Compound; Case; Method; Remark; Morse-estimated fundamental ν_01 [cm⁻¹]
α-cristobalite SiO2(101) with 4.9 single silanols per nm²; "band of the O-H stretch of hydrogen-bonded OH bonded to Ge (mixed with the O-H stretch of hydrogen-bonded OH bonded to Si; the lower in wavenumber of 2 such; one mode per cell) at the reacting site before the step Ge-O-H* + HfCl4 → Ge-O-HfCl3* + HCl (earlier: GeCl4 binds at O-H and loses Cl as HCl, then H2O replaces the grafted group's Cl with OH, releasing HCl (three times)), 1.6 nm² cell"; r²SCAN+rVV10; "such values missed their lab check in r2SCAN+rVV10; rough for a hydrogen-bonded group"; 3119